{"formula": "Ni12AlSi3", "sg": "P4/mmm", "xc": "MACE-MPA-0 (machine-learned potential)", "Voigt–Reuss–Hill shear modulus [GPa]": 90.93, "Hill Young's modulus E_H [GPa]": 235.9, "stiffness matrix element C11 [GPa]": 262.3, "stiffness matrix element C12 [GPa]": 158.8, "stiffness matrix element C13 [GPa]": 157.6, "stiffness matrix element C33 [GPa]": 271.0}
{"formula": "Y₄Ga₃Sn", "sg": "Pmm2", "xc": "PET-OMat-S (machine-learned potential)", "Voigt–Reuss–Hill shear modulus [GPa]": 38.16, "Hill Young's modulus E_H [GPa]": 95.79, "Poisson's ratio (Voigt–Reuss–Hill average)": 0.255, "polycrystalline longitudinal sound velocity [km/s]": 4.528, "transverse acoustic velocity v_T in polycrystalline form [km/s]": 2.596, "Debye temperature (elastic) [K]": 293.4}
{"formula": "Cs₂CuBrCl₆", "sg": "I4/mmm", "xc": "DFT (PBEsol)", "Voigt–Reuss–Hill shear modulus [GPa]": 7.23, "Hill Young's modulus E_H [GPa]": 18.86, "stiffness matrix element C11 [GPa]": 27.96, "stiffness matrix element C12 [GPa]": 20.75, "stiffness matrix element C13 [GPa]": 3.34}
{"formula": "MgCd2HgTe4", "sg": "P3m1", "xc": "PET-OMat-S (machine-learned potential)", "Voigt–Reuss–Hill shear modulus [GPa]": 12.62, "Hill Young's modulus E_H [GPa]": 33.56, "stiffness matrix element C11 [GPa]": 51.78, "stiffness matrix element C12 [GPa]": 27.68, "stiffness matrix element C13 [GPa]": 19.88, "stiffness matrix element C33 [GPa]": 57.14}
{"formula": "Y₃PdNiCuGa₃", "sg": "P-6", "xc": "SevenNet-0 (machine-learned potential)", "remark": "doubtful: it relaxed to a cell whose proportions differ from the given one's by over 8%", "Voigt–Reuss–Hill shear modulus [GPa]": 15.72, "Hill Young's modulus E_H [GPa]": 44.58, "stiffness matrix element C11 [GPa]": 111.6, "stiffness matrix element C12 [GPa]": 78.14, "stiffness matrix element C13 [GPa]": 84.69, "stiffness matrix element C33 [GPa]": 95.50}
{"formula": "CrZn", "sg": "P4/nmm", "case": "on the lattice of CrAl", "xc": "MACE-MPA-0 (machine-learned potential)", "Voigt–Reuss–Hill shear modulus [GPa]": 49.05, "Hill Young's modulus E_H [GPa]": 120.7, "stiffness matrix element C11 [GPa]": 151.2, "stiffness matrix element C12 [GPa]": 58.95, "stiffness matrix element C13 [GPa]": 56.87, "stiffness matrix element C33 [GPa]": 73.02}
{"formula": "SrCaAg₂O₄", "sg": "C2/m", "xc": "SevenNet-0+D3(BJ) (machine-learned potential)", "Voigt–Reuss–Hill shear modulus [GPa]": 33.55, "Hill Young's modulus E_H [GPa]": 89.16, "highest phonon frequency at q = 0 for the cell used in the calculation [cm^-1]": 481.2, "relative energy E_rel (reference: P-1 ordering) [meV atom⁻¹]": 18.25, "Poisson's ratio (Voigt–Reuss–Hill average)": 0.329, "polycrystalline longitudinal sound velocity [km/s]": 4.732}
{"formula": "Cu4Cl2IBr", "sg": "I-4", "xc": "PET-OMAD-S+D3(BJ) (machine-learned potential)", "Voigt–Reuss–Hill shear modulus [GPa]": 11.84, "Hill Young's modulus E_H [GPa]": 33.43, "stiffness matrix element C11 [GPa]": 70.97, "stiffness matrix element C12 [GPa]": 57.65, "stiffness matrix element C13 [GPa]": 60.17, "stiffness matrix element C33 [GPa]": 72.81}
{"formula": "TaSi₃C₂Ge₂", "sg": "P-4m2", "xc": "PET-MAD-S 1.6 (machine-learned potential)", "Voigt–Reuss–Hill shear modulus [GPa]": 44.05, "Hill Young's modulus E_H [GPa]": 120.2, "stiffness matrix element C11 [GPa]": 257.1, "stiffness matrix element C12 [GPa]": 49.26, "stiffness matrix element C13 [GPa]": 93.11, "stiffness matrix element C33 [GPa]": 381.4}
{"formula": "MgSc₂SiN₄", "sg": "I-42m", "xc": "SevenNet-0 (machine-learned potential)", "Voigt–Reuss–Hill shear modulus [GPa]": 57.98, "Hill Young's modulus E_H [GPa]": 154.6, "stiffness matrix element C11 [GPa]": 210.4, "stiffness matrix element C12 [GPa]": 117.6, "stiffness matrix element C13 [GPa]": 134.6, "stiffness matrix element C33 [GPa]": 196.7}
{"formula": "IrCo₄Ni₃", "sg": "C2/m", "xc": "SevenNet-l3i5 (machine-learned potential)", "Voigt–Reuss–Hill shear modulus [GPa]": 94.80, "Hill Young's modulus E_H [GPa]": 249.8, "Poisson's ratio (Voigt–Reuss–Hill average)": 0.318, "polycrystalline longitudinal sound velocity [km/s]": 5.640, "transverse acoustic velocity v_T in polycrystalline form [km/s]": 2.915, "Debye temperature (elastic) [K]": 433.8}
{"formula": "YInCl₆", "sg": "C2/c", "xc": "PET-MAD-S 1.6+D3(BJ) (machine-learned potential)", "Voigt–Reuss–Hill shear modulus [GPa]": 7.86, "Hill Young's modulus E_H [GPa]": 19.94, "highest phonon frequency at q = 0 for the cell used in the calculation [cm^-1]": 283.5, "relative energy E_rel (reference: C2 ordering) [meV atom⁻¹]": -3.156, "Poisson's ratio (Voigt–Reuss–Hill average)": 0.269}
{"formula": "inverse perovskite Sr₃SnO", "xc": "GAM", "Voigt–Reuss–Hill shear modulus [GPa]": 30.04, "Hill Young's modulus E_H [GPa]": 71.02, "stiffness matrix element C11 [GPa]": 66.08, "stiffness matrix element C12 [GPa]": 22.80, "stiffness matrix element C44 [GPa]": 37.42, "Poisson's ratio (Voigt–Reuss–Hill average)": 0.182}
{"formula": "Mg₆Co₂Ag", "sg": "P-3m1", "xc": "MACE-MPA-0 (machine-learned potential)", "Voigt–Reuss–Hill shear modulus [GPa]": 21.89, "Hill Young's modulus E_H [GPa]": 58.49, "stiffness matrix element C11 [GPa]": 103.3, "stiffness matrix element C12 [GPa]": 44.85, "stiffness matrix element C13 [GPa]": 29.16, "stiffness matrix element C33 [GPa]": 121.3}
{"formula": "Rb₂PdH₆", "sg": "Fm-3m", "xc": "LDA+SOC", "Voigt–Reuss–Hill shear modulus [GPa]": 7.80, "Hill Young's modulus E_H [GPa]": 20.50, "stiffness matrix element C11 [GPa]": 28.05, "stiffness matrix element C12 [GPa]": 13.41, "stiffness matrix element C44 [GPa]": 8.14}
{"formula": "Mg₂Zn₄SeTe₅", "sg": "P3m1", "xc": "DFT (PBEsol)", "Voigt–Reuss–Hill shear modulus [GPa]": 17.84, "Hill Young's modulus E_H [GPa]": 47.44, "stiffness matrix element C11 [GPa]": 74.68, "stiffness matrix element C12 [GPa]": 32.24, "stiffness matrix element C13 [GPa]": 29.19}
{"formula": "Cu₃CoPtNi", "sg": "P4mm", "xc": "EAM (force field)", "remark": "doubtful: it relaxed to a cell whose proportions differ from the given one's by over 8%", "Voigt–Reuss–Hill shear modulus [GPa]": 57.59, "Hill Young's modulus E_H [GPa]": 153.8, "stiffness matrix element C11 [GPa]": 255.3, "stiffness matrix element C12 [GPa]": 82.13, "stiffness matrix element C13 [GPa]": 132.6, "stiffness matrix element C33 [GPa]": 195.4}
{"formula": "Ca₂ZrO₂Se₂", "sg": "I4/mmm", "xc": "SevenNet-0 (machine-learned potential)", "Voigt–Reuss–Hill shear modulus [GPa]": 43.35, "Hill Young's modulus E_H [GPa]": 110.6, "stiffness matrix element C11 [GPa]": 205.1, "stiffness matrix element C12 [GPa]": 68.58, "stiffness matrix element C13 [GPa]": 35.24, "stiffness matrix element C33 [GPa]": 103.5}
{"formula": "BaPbSn₂O₆", "sg": "Pmm2", "xc": "SevenNet-l3i5 (machine-learned potential)", "Voigt–Reuss–Hill shear modulus [GPa]": 77.19, "Hill Young's modulus E_H [GPa]": 191.9, "Poisson's ratio (Voigt–Reuss–Hill average)": 0.243, "polycrystalline longitudinal sound velocity [km/s]": 5.418, "transverse acoustic velocity v_T in polycrystalline form [km/s]": 3.155, "Debye temperature (elastic) [K]": 427.2}
{"formula": "BaSBr", "sg": "Immm", "xc": "DFT (PBEsol)", "Voigt–Reuss–Hill shear modulus [GPa]": 7.31, "Hill Young's modulus E_H [GPa]": 19.98, "Poisson's ratio (Voigt–Reuss–Hill average)": 0.366, "polycrystalline longitudinal sound velocity [km/s]": 2.932, "transverse acoustic velocity v_T in polycrystalline form [km/s]": 1.347}
{"formula": "CdGa₄P₄Se", "sg": "Cm", "xc": "SevenNet-0 (machine-learned potential)", "Voigt–Reuss–Hill shear modulus [GPa]": 25.24, "Hill Young's modulus E_H [GPa]": 67.20, "stiffness matrix element C11 [GPa]": 103.2, "stiffness matrix element C12 [GPa]": 47.27, "stiffness matrix element C13 [GPa]": 44.75, "stiffness matrix element C33 [GPa]": 117.3}
{"formula": "Mn₄Fe", "sg": "I4/m", "xc": "MACE-MPA-0 (machine-learned potential)", "remark": "doubtful: it relaxed to a cell whose proportions differ from the given one's by over 8%", "Voigt–Reuss–Hill shear modulus [GPa]": 75.33, "Hill Young's modulus E_H [GPa]": 187.9, "stiffness matrix element C11 [GPa]": 237.1, "stiffness matrix element C12 [GPa]": 24.30, "stiffness matrix element C13 [GPa]": 107.9, "stiffness matrix element C33 [GPa]": 159.3}
{"formula": "W3Si2", "sg": "P4/mbm", "case": "on the lattice of Nb3Si2", "xc": "PET-OMat-S (machine-learned potential)", "Voigt–Reuss–Hill shear modulus [GPa]": 33.53, "Hill Young's modulus E_H [GPa]": 93.44, "stiffness matrix element C11 [GPa]": 189.7, "stiffness matrix element C12 [GPa]": 117.2, "stiffness matrix element C13 [GPa]": 133.1, "stiffness matrix element C33 [GPa]": 166.8}
{"formula": "Rh₇Al", "sg": "Fm-3m", "xc": "PET-MAD-S 1.6 (machine-learned potential)", "Voigt–Reuss–Hill shear modulus [GPa]": 134.1, "Hill Young's modulus E_H [GPa]": 338.4, "stiffness matrix element C11 [GPa]": 365.1, "stiffness matrix element C12 [GPa]": 173.0, "stiffness matrix element C44 [GPa]": 167.6, "Poisson's ratio (Voigt–Reuss–Hill average)": 0.262}